Q: What does r2SCAN+U give for ZrCrSbO6 (No. 102)?
A: The Cr c-axis RMS displacement at 298 K is 0.051 Å, the rms thermal displacement of Cr atoms normal to the c axis at 298 K is 0.057 Å, the Zr c-axis RMS displacement at 298 K is 0.053 Å, the rms thermal displacement of Zr atoms normal to the c axis at 298 K is 0.066 Å, the Sb c-axis RMS displacement at 298 K is 0.047 Å and the rms thermal displacement of Sb atoms normal to the c axis at 298 K is 0.054 Å.

Q: What does PBEsol+SOC give for Ir7Ca4Sb6 (No. 229)?
A: The T_c using a Morel–Anderson pseudopotential μ* of 0.10 is 0.48 K and the T_c using a Morel–Anderson pseudopotential μ* of 0.16 is 0.00 K.